According to r2SCAN molecular dynamics, one impact of a neutral 25 eV N atom on clean β-Si3N4 (0001) surface after reconstruction (θ = 0° from the surface normal, impact parameter b = 1.78 Å (N, depth 0.8 Å) and 0.46 Å (Si, depth 1.9 Å), T_slab = 0 K, depth = 0 at the topmost host atom, negative above) (remark: one trajectory, not a mean) has a potential energy gain after 22.6 fs of 9.15 eV, a potential energy gain after 29 fs of 8.93 eV, a potential energy gain after 42.4 fs of 13.10 eV, a potential energy gain after 93.9 fs of 10.52 eV, a potential energy gain after 162.5 fs of 7.16 eV and a potential energy gain after 219.4 fs of 5.55 eV.
According to r2SCAN molecular dynamics, one impact of a neutral 75 eV Ar atom on fluorinated (-111) surface of monoclinic HfO2 with 18.3 fluorine atoms per square nanometer (vertical incidence, aimed 0.1 Å from the highest Hf, line passing 0.54 Å from an F at z = +1.8 Å and 0.10 Å from an Hf at z = 0 (z up from the top), slab 0 K, depth below the host's top atom, negative above) (remark: one trajectory, not a mean) has a potential energy gain after 20.7 fs of 12.39 eV, a potential energy gain after 27.9 fs of 29.75 eV, a potential energy gain after 50.5 fs of 22.16 eV, a potential energy gain after 70.8 fs of 24.88 eV, a potential energy gain after 92.3 fs of 25.26 eV and a potential energy gain after 113.7 fs of 28.31 eV.
According to r2SCAN molecular dynamics, the recoil ejection of Cl from the surface of reconstructed a-InGaZnO4 surface with OH, further modified with 3.4 HCl per nm² (single trajectory, topmost Cl bonded to 1 surface Zn atom and given 5.656 eV of kinetic energy along the outward normal, 1.16 nm² supercell, T = 0 K) (remark: the fragment may still share charge with the slab where its flight was stopped; a learned potential made the glass) has a potential energy gain after 89.8 fs of 3.79 eV.
At the r2SCAN molecular dynamics level, the recoil ejection of MoCl2 from the surface of initially clean Mo(110) surface with Cl at a coverage of 4.8 × 10¹⁴ cm⁻² (MoCl2 with its shared ligands kicked outward normal to the surface, its Mo bonded to 10 surface Mo atoms and its Cl atoms making 4 bonds to surface Mo, Mo 1.82 Å under the uppermost atom, 0.84 nm², 0 K, one run at 9.885 eV recoil) shows a potential energy gain after 16.05 fs of 1.56 eV, a potential energy gain after 33.48 fs of 3.65 eV, a potential energy gain after 55.82 fs of 5.11 eV, a potential energy gain after 77.63 fs of 6.33 eV, a potential energy gain after 108.65 fs of 7.26 eV and a potential energy gain after 148.84 fs of 8.13 eV.